Within MACE-MPA-0 (machine-learned potential), orthorhombic zirconium tantalum vanadium silicide ZrTaV$_{2}$Si$_{4}$ (Pmmm, orthorhombic) (remark: without LO-TO splitting) is found to have an ω$_{max}$(Γ) of 363 cm^-1.